Simulation summary

Within r2SCAN meta-GGA, an Y3Ge5 contact to Si(111) is found to have an interfacial energy γ of -0.25 J/m2.

a NbNi3 contact to ZnO(10-10) was studied in r2SCAN with HSE06 band edges (remark: this method failed its lab check), where its ΦBn equals -0.11 eV and its ΦBp equals 2.61 eV.

wurtz-stannite AgCd2GaS4(100) with a fluorite-type NiSi2(111) overlayer was studied in r2SCAN+rVV10 (remark: this method failed a lab check: work of separation), where its work of separation (WoS) equals 1.00 J/m2.

Pnma Ni2Si(001) on Fm-3m Pd(111) was studied in r2SCAN+rVV10, where its work of separation (WoS) equals 4.44 J/m2, its closest atomic contact across the interface equals 2.29 Å and its work function difference (Ni2Si minus Pd) equals -0.27 eV.

a Hf5Si3 contact to Si(100), with Se segregation was studied in r2SCAN with HSE06 band edges (remark: this method failed its lab check), where its ΦBn equals 0.29 eV and its ΦBp equals 0.83 eV.

a MoTeS/ZrS2 heterobilayer was studied in r2SCAN+rVV10 with HSE06 band edges, where its conduction band offset ΔEc (positive if lower in ZrS2) equals 0.244 eV.

the MoO3(100)/Co(0001) interface was studied in r2SCAN+rVV10 with HSE06 band edges, where its ΦBn equals 0.37 eV.

P63/mmc Ru(0001) on Fddd RuGa2(001) was studied in r2SCAN+rVV10 with HSE06 band edges (remark: this method failed a lab check: a barrier's change between two metals on one substrate), where its ΦBn equals 0.90 eV and its ΦBp equals -0.31 eV.

Within dielectric-dependent PBE0, 1L-MoS2 covered by a-Y0.6Hf0.4O1.7 (remark: a learned potential made the glass; this method failed its lab check) is found to have a theoretical energy gap of the insulator of 5.996 eV.

Within r2SCAN meta-GGA, a MoPt2Si3 contact to CdZnTe2(110) is found to have an interfacial energy γ of 0.77 J/m2.

tetragonal ZrO2(100) with an orthorhombic BaPbO3(121) overlayer was studied in r2SCAN+rVV10, where its work of separation (WoS) equals 2.02 J/m2, its closest atomic contact across the interface equals 2.01 Å and its interface dipole barrier equals 0.05 eV.

a-ZrO2 with a largely disordered LaTa overlayer was studied in r2SCAN meta-GGA (remark: a learned potential made the glass), where its vacuum WF of the gate electrode with the dielectric removed equals 2.912 eV and its unrelaxed Wad equals 4.533 J/m2.

Within HSE06 + spin-orbit coupling, In0.625Ga0.375P/In0.375Al0.625As0.6875P0.3125 (substrate: InP(001)) is found to have a conduction band offset ΔEc (positive if lower in In0.625Ga0.375P) of 0.380 eV, a valence band offset ΔEv (positive if lower in In0.375Al0.625As0.6875P0.3125) of 0.046 eV, a theoretical Eg(In0.625Ga0.375P) of 1.334 eV and a theoretical Eg(In0.375Al0.625As0.6875P0.3125) of 1.760 eV.

bilayer Pb2Bi2Se5 was studied in r2SCAN+rVV10 (remark: this method failed a lab check: work of separation), where its reversible work of separation per unit interface area equals 0.303 J/m2.

a MoNi3 contact to diamond(100) was studied in r2SCAN meta-GGA, where its interfacial energy γ equals 4.34 J/m2.

δ-NbN(100) with a cubic SrMg(100) overlayer was studied in r2SCAN+rVV10, where its work of separation (WoS) equals 1.62 J/m2, its closest atomic contact across the interface equals 2.08 Å and its work function difference (SrMg minus NbN) equals -0.21 eV.

LaOs2 on CdS(0001) was studied in r2SCAN meta-GGA, where its interfacial energy γ equals -1.71 J/m2.

the cubic MnO(100)/cubic PbSe(100) heterointerface was studied in r2SCAN+rVV10 with HSE06 band edges, where its valence band offset ΔEv (positive if lower in PbSe) equals -0.46 eV.

P63/mmc MoS2(0001) on Pnma SrCaGe(001) was studied in r2SCAN+rVV10 with HSE06 band edges, where its valence band offset ΔEv (positive if lower in SrCaGe) equals -0.99 eV and its conduction band offset ΔEc (positive if lower in SrCaGe) equals -0.40 eV.

Within r2SCAN+rVV10, monoclinic Nb2O5(100) with a cubic ZrO2(110) overlayer is found to have a work of separation (WoS) of 2.15 J/m2, a closest atomic contact across the interface of 1.93 Å and an interface dipole barrier of -2.77 eV.

β-Al0.75In0.25GaO3/β-Al0.5Ga1.5O3 on β-Ga2O3(−201) was studied in a dielectric-dependent hybrid + spin-orbit coupling, where its conduction band offset ΔEc (positive if lower in β-Al0.75In0.25GaO3) equals -0.193 eV, its theoretical Eg(β-Al0.75In0.25GaO3) equals 5.527 eV and its theoretical Eg(β-Al0.5Ga1.5O3) equals 5.409 eV.

Within r2SCAN+rVV10 with HSE06 band edges, an InSe/WS2 heterobilayer is found to have a conduction band offset ΔEc (positive if lower in WS2) of -0.235 eV.

rhombohedral MoS2(0001) with a cubic YPd3(111) overlayer was studied in r2SCAN+rVV10 (remark: this method failed a lab check: work of separation), where its work of separation (WoS) equals 1.32 J/m2.

InGaAs2 covered by a-Tm0.6Al0.4O0.91N0.39 was studied in dielectric-dependent PBE0 (remark: a learned potential made the glass; this method failed its lab check; 4f levels left out), where its theoretical energy gap of the insulator equals 4.179 eV.